## Pt5B2 (space group C2/c), (110) surface, 9.0 Å film
r2SCAN+SOC results
E_vac − E_F: 5.14 eV

## YCo2Ga2 (space group I4/mmm), (100) surface, 4.0 Å film
HSEsol results
remark: doubtful
E_vac − E_F: 3.95 eV

## PtPdNi2 (space group R-3m), (11-20) surface, 5.3 Å film
HSE results
remark: doubtful
E_vac − E_F: 4.46 eV

## TaW3Si8 (space group C2/m), (001) face, 4.0 Å thick film
GGA-PBEsol results
E_vac − E_F: 4.46 eV

## TaRh2 (space group Cmcm), (001) face, 9.7 Å thick film
r2SCAN+D3(BJ)-ATM+SOC results
E_vac − E_F: 4.65 eV

## Sc5AsTe5 (space group C2/m), (100) surface, 18.1 Å film
HSE results
E_vac − E_F: 3.80 eV

## TiMn2O6 (space group P-31m), (10-10) face, 12.4 Å thick film
GGA-PBEsol results
remark: not the ground state
E_vac − E_F: 5.44 eV

## HfZr2TiN4 (space group P4mm), (110) face, 6.7 Å thick film
r2SCAN+SOC results
E_vac − E_F: 2.16 eV

## MgScCuZn (space group F-43m), (110) face, 6.8 Å thick film
GGA-PBEsol results
E_vac − E_F: 3.90 eV

## MgB2, (10-11) surface slab, roughly 11 angstroms thick
GGA-PBEsol results
E_vac − E_F: 3.61 eV

## Rh5Ni, (110) surface slab, around 8 Å thick, {100} surface in the parent cubic setting
r²SCAN results
E_vac − E_F: 5.09 eV

## YHfN2 (space group R-3m), (11-20) face, 8.2 Å thick film
MVS results
E_vac − E_F: 2.71 eV

## FeAl6Ge2 (space group P-62m), (10-10) face, 5.8 Å thick film
WC results
E_vac − E_F: 4.18 eV

## Ti6RuCu5 (space group Cmm2), (010) face, 6.5 Å thick film
LDA results
E_vac − E_F: 4.03 eV

## La3Pt3P2, (001) film, about 8 Å thick (on the ordered crystal's own axes), with Pd for the outermost Pt
optB86b-vdW results
E_vac − E_F: 3.77 eV

## Y2Au2Pb (space group P4_2/mnm), (100) face, 11.9 Å thick film
HSE results
E_vac − E_F: 3.50 eV